{"formula": "Ba2Au6AlTl5", "sg": "Pm", "xc": "PET-MAD-S 1.6 (machine-learned potential)", "bulk elastic modulus [GPa]": 46}
{"formula": "monoclinic C8H4N2S2", "sg": "No. 14", "case": "6 GPa", "xc": "PBEsol+D3(BJ)", "directionally averaged hole effective mass (harmonic mean) [m_e]": 1.664}
{"formula": "monoclinic SnPb5S5Se", "sg": "No. 6", "case": "-1% [100] uniaxial strain", "xc": "DFT (PBEsol)", "strain-induced change in total energy [meV/atom]": 0.539, "stress along the uniaxial loading direction (positive for tension) [GPa]": -0.607}
{"formula": "orthorhombic Sc2S3", "sg": "No. 70", "xc": "AM05", "theoretical lowest direct bandgap [eV]": 1.011, "experiment": "band gap = 2.78 eV"}